Simulation summary

Crystal	Space group	Case	Theory	Remark	Result	experiment
SbAl4N2As3	I-4m2	-	SCAN	-	calculated band gap 0.00 eV	-
AlCoSi	Pnma	-	r²SCAN	-	density of states within about 0.4 eV of the Fermi level 0.431 states/eV per atom	-
BaFeRhO6	P312	at 4.5 GPa	BLYP	doubtful	calculated band gap 0.00 eV	-
Ge6HfSe8	R-3	-	optB88-vdW	-	calculated band gap 1.12 eV	-
MnGaGe	P4/nmm	-	SOGGA	-	density of states within about 0.2 eV of the Fermi level 0.643 states/eV per atom; spin polarisation near the Fermi level -52.28 %; largest spin moment on one atom 1.774 μB	ordered moment 1.66 μB (Cu2Sb type, for Mn, M(I) site)
Pd5V	Cmmm	-	r²SCAN	-	net moment 0.23 μB per atom	-
TiGe	P-6m2	fixed SnGe cell	LDA	-	density of states within about 0.2 eV of the Fermi level 1.571 states/eV per atom; mean Fermi velocity 1.411 10⁵ m/s; spin polarisation near the Fermi level -23.16 %; largest spin moment on one atom 0.422 μB	-
WTa6	C2/m	-	r²SCAN	-	volume 17.8 Å³ per atom	-